First-principles data

MoWSe$_2$Te$_2$ [P$\bar{6}$m2, #187], Mo$_{W}^{0}$ center, relative to the pure elements, supercell of 24 atoms; rev-vdW-DF2; energy of formation: -0.43 eV
MoWTe$_4$ [P$\bar{6}$m2, #187], V$_{Te}^{0}$ center (next to 3 Mo), relative to the pure elements, supercell of 24 atoms; rev-vdW-DF2 (remark: doubtful); energy of formation: 2.90 eV
AlGa$_2$In$_3$P$_6$ [P3m1, #156], Ga$_{In}^{0}$ center (site 3 of 3), relative to the pure elements, supercell of 36 atoms; PET-OMat-S+D3(BJ) (machine-learned potential); energy of formation: -0.54 eV
WMo3Te8 [P-6m2], neutral Te vacancy (site 1 of 4), 36-atom cell, from the pure elements; vdW-DF-cx (remark: doubtful: it includes the strain energy of another functional's geometry); energy of formation: 2.77 eV
Hf6AlSiC4 [P-6m2], neutral Hf vacancy (site 1 of 3), 36-atom cell, from the pure elements; PET-MAD-S 1.6 (machine-learned potential); energy of formation: 4.71 eV
Zr$_3$PbO$_4$F$_6$ [Fm$\bar{3}$m, #225], V$_{F}^{0}$ center, relative to the pure elements, supercell of 28 atoms; PBEsol; energy of formation: 5.71 eV
chalcopyrite magnesium silicon arsenide, Si$_{i}^{0}$ center, relative to the pure elements, supercell of 32 atoms; SCAN (remark: doubtful: it includes the strain energy of another functional's geometry); energy of formation: 3.16 eV
ilmenite-type manganese metastannate, V$_{Sn}^{0}$ center, relative to the pure elements, supercell of 40 atoms; PBE; energy of formation: 1.53 eV
Al$_2$Ga$_5$As$_7$ [Cm, #8], V$_{As}^{0}$ center (site 2 of 7), relative to the pure elements, supercell of 42 atoms; PET-OMat-S (machine-learned potential); energy of formation: 3.02 eV
Al$_3$GaO$_6$ [Cm, #8], V$_{O}^{0}$ center (site 1 of 6), relative to the pure elements, supercell of 30 atoms; PBE; energy of formation: 6.41 eV
MoNb$_3$N$_4$ [Pmm2, #25], V$_{Nb}^{0}$ center (site 3 of 3), relative to the pure elements, supercell of 32 atoms; SevenNet-0 (machine-learned potential); energy of formation: 2.00 eV
Cu$_2$Ru$_5$NbTa$_6$ [Pm, #6], V$_{Ru}^{0}$ center (site 1 of 5), relative to the pure elements, supercell of 28 atoms; PBEsol; energy of formation: 2.35 eV
NbSi3C4 [P3m1], neutral Si-on-Nb antisite, 32-atom cell, from the pure elements; LAK (remark: doubtful: it includes the strain energy of another functional's geometry); energy of formation: -1.25 eV
FePt$_3$ [P4/mmm, #123], V$_{Pt}^{0}$ center (site 2 of 2), supercell of 32 atoms, under platinum-rich conditions; PBE; energy of formation: 1.58 eV
CdMgF$_4$ [P4/mmm, #123], Mg$_{Cd}^{0}$ center, relative to the pure elements, supercell of 24 atoms; PBEsol; energy of formation: -3.65 eV
NbMoSe4 [P-6m2], neutral Mo-on-Nb antisite, 24-atom cell, from the pure elements; PET-OMat-S (machine-learned potential) (remark: doubtful: it includes the strain energy of another functional's geometry); energy of formation: 0.46 eV
AlInN$_2$ [I$\bar{4}$2d, #122], V$_{In}^{0}$ center, relative to the pure elements, supercell of 32 atoms; r²SCAN; energy of formation: 6.04 eV
Zr2GeSiO8 [I-4], neutral Si interstitial, 24-atom cell, from the pure elements; PBEsol (remark: doubtful: it includes the strain energy of another functional's geometry); energy of formation: 3.92 eV
Al4As3P [P-43m], neutral As interstitial, 64-atom cell, from the pure elements; PET-OMat-S (machine-learned potential); energy of formation: 3.25 eV
Mo$_2$W$_3$N$_5$ [Cm, #8], V$_{Mo}^{0}$ center (site 1 of 2), relative to the pure elements, supercell of 30 atoms; PBEsol; energy of formation: -1.10 eV
GeSi$_3$O$_8$ [P$\bar{4}$, #81], V$_{Si}^{0}$ center (site 1 of 2), relative to the pure elements, supercell of 24 atoms; PBE (remark: doubtful: it includes the strain energy of another functional's geometry); energy of formation: 14.27 eV
costibite CoSbS [Pmn21], neutral S-on-Co antisite, 24-atom cell, from the pure elements; SevenNet-0 (machine-learned potential); energy of formation: 0.98 eV
Ruddlesden–Popper Zr$_2$Ba$_3$O$_7$, H$_{i}^{0}$ center, relative to the pure elements, supercell of 24 atoms; MACE-MPA-0 (machine-learned potential); energy of formation: 0.52 eV
CrMo$_3$N$_4$ [P$\bar{6}$m2, #187], V$_{Mo}^{0}$ center (site 1 of 2), relative to the pure elements, supercell of 32 atoms; r²SCAN; energy of formation: 1.41 eV
GeBiSbS$_4$ [R3m, #160], Sb$_{Ge}^{0}$ center, relative to the pure elements, supercell of 28 atoms; rev-vdW-DF2; energy of formation: 0.23 eV
In$_6$P$_5$Sb [P1, #1], P$_{In}^{0}$ center (site 5 of 6), relative to the pure elements, supercell of 36 atoms; r²SCAN (remark: doubtful: it includes the strain energy of another functional's geometry); energy of formation: 2.86 eV
GeSiN2O [P21], neutral N vacancy (next to 1 Ge and 2 Si), 30-atom cell, from the pure elements; SevenNet-0 (machine-learned potential); energy of formation: 3.96 eV
W$_2$Nb$_3$C$_2$N$_3$ [P3m1, #156], V$_{W}^{0}$ center (site 1 of 2), relative to the pure elements, supercell of 40 atoms; r2SCAN+rVV10 (remark: doubtful: it includes the strain energy of another functional's geometry); energy of formation: 5.72 eV
VNbO4 [P-421m], neutral V vacancy, 24-atom cell, from the pure elements; PBEsol; energy of formation: 3.52 eV
Zn$_2$Mg$_5$O$_7$ [P$\bar{1}$, #2], V$_{Zn}^{0}$ center, relative to the pure elements, supercell of 28 atoms; MACE-MPA-0 (machine-learned potential); energy of formation: 3.45 eV
NiRu [R$\bar{3}$m, #166], V$_{Ni}^{0}$ center, supercell of 32 atoms, under nickel-rich conditions; PBE (remark: doubtful: it includes the strain energy of another functional's geometry); energy of formation: 1.66 eV
Hf$_2$CN [R$\bar{3}$m, #166], C$_{N}^{0}$ center, relative to the pure elements, supercell of 28 atoms; PW91 (remark: doubtful: it includes the strain energy of another functional's geometry); energy of formation: 1.94 eV